Computed values

Within r2SCAN with HSE06 band edges, Nb$_3$Cr/amorphous SiO$_2$ (remark: a learned potential made the glass; doubtful) is found to have a hole barrier of 5.29 eV.

crystalline NbZr/amorphous HfO$_2$, interfacial oxygen 4.5 nm⁻² was studied in r2SCAN with HSE06 band edges (remark: a learned potential made the glass; doubtful), where its hole barrier equals 4.313 eV.

Pt3Nb on amorphous HfO2 was studied in r2SCAN with HSE06 band edges (remark: a learned potential made the glass; doubtful), where its hole barrier equals 3.306 eV.

Within r2SCAN with HSE06 band edges, crystalline Ir$_3$Rh/amorphous HfO$_2$, interfacial oxygen 4.5 nm⁻² (remark: a learned potential made the glass; doubtful) is found to have a hole barrier of 2.315 eV.

Within r2SCAN with HSE06 band edges, crystalline NbTaC$_2$/amorphous Al$_2$O$_3$, interfacial oxygen 2 nm⁻² (remark: a learned potential made the glass; doubtful) is found to have a hole barrier of 3.299 eV.

Within r2SCAN with HSE06 band edges, crystalline MoN on amorphous HfSiO4 with 7 O/nm² between them (remark: a learned potential made the glass; doubtful) is found to have a hole barrier of 2.995 eV.

Within r2SCAN with HSE06 band edges, crystalline HfScN$_2$/amorphous Al$_2$O$_3$, interfacial oxygen 2 nm⁻² (remark: a learned potential made the glass; doubtful) is found to have a hole barrier of 4.296 eV.

NiSi/amorphous HfO$_2$ was studied in r2SCAN with HSE06 band edges (remark: a learned potential made the glass; doubtful), where its hole barrier equals 3.875 eV.

the amorphous In$_{0.6}$Ti$_{0.4}$O$_{1.7}$/GaN heterojunction was studied in r2SCAN with hybrid band edges (remark: a learned potential made the glass), where its hole barrier equals 1.047 eV.

Within r2SCAN with HSE06 band edges, Al$_3$Ir/amorphous HfSiO$_4$ (remark: a learned potential made the glass; doubtful) is found to have a hole barrier of 4.857 eV.

largely disordered Zr$_3$Ca/amorphous ZrO$_2$ was studied in r2SCAN with HSE06 band edges (remark: a learned potential made the glass; doubtful), where its hole barrier equals 4.325 eV.

crystalline NbWC$_2$/amorphous HfO$_2$, interfacial oxygen 2 nm⁻² was studied in r2SCAN with HSE06 band edges (remark: a learned potential made the glass; doubtful), where its hole barrier equals 2.958 eV.